1. Tb(CH3ON)2(HCO2)3 [C2]: DFT-r2SCAN me* 7.60 m0
2. Pd5Bi2Se2 [C2/m]: DFT-r2SCAN Bader partial charge averaged over Pd sites -0.14 e, Bader partial charge averaged over Bi sites 0.66 e, Bader partial charge averaged over Se sites -0.31 e
3. Y4PNS2 [P2/m]: DFT-r2SCAN PDOS(EF) of yttrium 4d orbitals per eV per atom of Y 0.48, PDOS(EF) of phosphorus 3p orbitals per eV per atom of P 0.074, PDOS(EF) of nitrogen 2p orbitals per eV per atom of N 0.054, PDOS(EF) of sulfur 3p orbitals per eV per atom of S 0.067
4. Nb2PdSi2 [C2/m]: DFT-r2SCAN ΔHf -0.66 eV/atom
5. Ti8Zn2C3N3 [P-3m1]: DFT-r2SCAN number of electrons in occupied 2p states per N atom 4.2, barycentre of the filled part of the N 2p band referenced to the Fermi energy -5.46 eV
6. NbRuSr4O8 [Cmmm]: DFT-HSE06 largest unsigned sphere-projected magnetic moment among ruthenium sites 0.62 Bohr magnetons
7. PaNiCu2O6 [C2/c]: r2SCAN+U avg. Bader vol. (Cu) 10.0 Å3, avg. Bader vol. (Ni) 7.8 Å3, avg. Bader vol. (Pa) 14.8 Å3, avg. Bader vol. (O) 11.2 Å3
8. MnNiFr2F6 [R3m]: r2SCAN+U net spin moment 0.20 Bohr magnetons per atom
9. TaInCa2O6 [P2_1/c]: DFT-r2SCAN Eg (r2SCAN, no SOC) 4.61 eV
10. Cu2Li2TeO6 [C2/m]: r2SCAN+U minimum Te–O interatomic distance 1.93 Å, minimum Cu–O interatomic distance 1.96 Å, minimum Li–O interatomic distance 2.04 Å
11. Tl3SeF [P2_1/m]: r2SCAN+rVV10 minimum Tl–F interatomic distance 2.39 Å, minimum Tl–Se interatomic distance 3.00 Å
12. BaEuAg2S2F2 [P4mm]: DFT-HSE06 calculated bandgap energy 1.23 eV
13. SnSiTe3 [P-31m]: r2SCAN+rVV10 volume per atom 31.5 Å3/atom
14. ZnPt3B [R-3m]: DFT-r2SCAN volume per atom 14.2 Å3/atom
15. BiCaO2Br [P2_1/m]: r2SCAN with spin–orbit coupling energy separation of the spin-split valence bands 0.00 meV, VB spin-splitting coefficient α 0.00 eV Å, CB spin splitting 0.00 meV, conduction band spin splitting parameter αc 0.00 eV Å
16. Al7Co2Fe2 [C2/m]: DFT-r2SCAN ΔHf -0.30 eV/atom